Computed values

Formula	Space group	System	Method	Remark	Result	observed
GaIn2As3	P3m1	lattice parameters set to In2GaP3 values	PBE	-	GH 27.50 GPa; E_Hill 74.57 GPa; elastic constant C11 127.6 GPa; elastic constant C12 66.94 GPa; elastic constant C13 61.21 GPa; elastic constant C33 140.9 GPa	-
gallium(II) selenide (GaSe)	-	isolated sheet	PBEsol	doubtful	orientationally averaged effective hole mass (harmonic average) 3.213 mₑ	-
SnSiC2	I-42d	-	GW (G0W0 from PBE)	-	calculated band gap Eg 1.9 eV	-
Cd2RuSc	Fm-3m	-	SevenNet-0 (machine-learned potential)	-	formation energy per atom -0.1 eV/atom	-
TiHfB2	Pmc2_1	uniaxial [100] strain of +2%	LDA	-	calculated band gap Eg 0.0 eV	-
SmOCl	P4/nmm	+1.6% biaxial strain in the (110) plane	PET-OMat-S (machine-learned potential)	-	total energy per atom referenced to zero strain 4.035 meV atom⁻¹; mean in-plane stress σ∥ (positive = tensile) 2.121 GPa	-
YSbTeSe	R3m	lattice parameters set to YBiTeSe values	r²SCAN+rVV10	-	calculated band gap Eg 0.0 eV	-
MoW3Ge3Si5	Cm	uniaxial [001] strain of -1.6%	PBE	-	V/N 14 Å^3/atom	-
Cs2CdSe2O6	R-3m	-	PBEsol	-	lowest optical phonon frequency at Γ (imaginary shown as negative) 62.85 cm-1; orientationally averaged electronic relative permittivity εr,∞ 3.442; orientationally averaged refractive index in the long-wavelength limit 1.855; optical anisotropy Δn (ne − no) -0.161	-
cuprite copper(I) oxide	-	+3% strain along [111], no Poisson relaxation	GW (G0W0 from LDA)	-	calculated direct gap Eg,dir 1.296 eV	unstrained Cu2O (Pn-3m): band gap = 2.0 eV (bulk)
RuHfSn2O6	P4/mmm	-	SevenNet-l3i5 (machine-learned potential)	-	V/N 13 Å^3/atom	-
SnGe3Se3Te	Pm	+1.8% shear strain between [100] and [010]	rev-vdW-DF2	doubtful: the gap is so narrow that the bands may be inverted	effective mass of electrons 0.26 mₑ	-
NbTaLi2O6	R-3	-	WC	-	calculated direct gap Eg,dir 2.887 eV	-
K4PtNi	R-3m	+2% uniaxial strain along [1-100]	PBEsol	doubtful	density of electronic states g(E) within roughly 0.2 eV on either side of the Fermi level 0.751 states/eV per atom; highest spin moment of any atom 0.000 μ_B	-
V2O5	-	sheet, +1.5% uniaxial strain along a shortest lattice vector	PBE	-	transverse in-plane strain ε_trans -1.117 %	-
Sc4Fe2InAl	Pmmm	-	PBE	-	calculated band gap Eg 0.0 eV	-
AlGa2P2Sb	I-4m2	-	PET-MAD-S 1.6 (machine-learned potential)	-	GH 41.09 GPa; E_Hill 102.5 GPa; elastic constant C11 126.9 GPa; elastic constant C12 25.73 GPa; elastic constant C13 49.22 GPa; elastic constant C33 105.7 GPa	-
Sn8AuPd	C222	uniaxial [010] strain of +1.6%	PBEsol	-	d_max from Pd to its first coordination shell 2.795 Å; avg. transverse strain εT -0.659 %	-
TaBiBa2S6	Fm-3m	-	GLLB-SC	-	calculated band gap Eg 2.1 eV	-
ZrHfN2	Pmma	-	PBE+rVV10L	doubtful: it includes the strain energy of another functional's geometry	energy relative to the P-6m2 ordering 3.973 meV atom⁻¹	-
LuGaO3	C2/m	-	SevenNet-0+D3(BJ) (machine-learned potential)	without LO-TO splitting	highest-frequency Γ mode without LO–TO splitting 702 cm-1	-
GaIn2AsSb2	Imm2	+3.6% (010) biaxial strain, out-of-plane dimension fixed	PBEsol	-	lowest optical phonon frequency at Γ (imaginary shown as negative) 43.82 cm-1	-
SnCaCl4	P4/nmm	at a pressure of 1 GPa	rev-vdW-DF2	-	lattice parameter a 5.266 Å; unit cell dimension c 10.62 Å; ρ 3.389 g/cc; mean nearest-neighbor separation 2.739 Å; distance from calcium to the closest atom in its first coordination shell 2.878 Å; d_max from Ca to its first coordination shell 2.938 Å	-
V2CN	P4/mmm	(110) plane strained biaxially by -2.4%	LDA	-	calculated band gap Eg 0.0 eV	-